- dried amorphous SiO2 surface with strained, exposed Si and a free OH density of 1.4 nm⁻², C atom (in C2H4; bonded to 2 H and C, and to O of the surface) of reacted C2H4 (inserted into a surface Si-O bond), adsorbed at an areal density of 0.69/nm²: PBEsol ΔSCF on r²SCAN+rVV10 geometries (remark: its lab check passed, but had no case like this; one small patch, and a learned potential made the glass; the surface is metastable, as it has a lower form; other products may be lower) C 1s binding energy (referenced to the vacuum level of the adsorbate-free surface, calibrated to one measured line) 292.35 eV